First-principles data

## ordered In0.5Ga0.5Se0.5Te0.5 (P3m1), neutral O in an interstitial position, 36-atom host supercell, chemical potentials taken from the elemental phases
DFT-LDA results
remark: doubtful: it includes the strain energy of another functional's geometry
defect formation enthalpy ΔHf: -2.4 eV

## MgRhCuSn(110) surface (F-43m), 8.9 Å thick
BEEF-vdW results
remark: doubtful: it includes the strain energy of another functional's geometry
surface energy: 0.9 J/m²